With HISS, we obtain for the (010) face of La$_2$Mn$_2$CGe$_2$ (C2/m) (10.2 Å film) a net magnetic moment μ of 1.1 μB per atom.
With r2SCAN+rVV10, we obtain for FrRbMnF6 (F-43m) a net magnetic moment μ of 0.3 μB per atom.
With vdW-DF, we obtain for the (100) face of PtNi$_6$Zn$_2$ (C2/m) (15.1 Å film) a net magnetic moment μ of 0.3 μB per atom.
Calculations on the (110) surface of Fe2CoPt3 (P2/m) (9.2 Å film) with HSE yield a net magnetic moment μ of 1.7 μB per atom.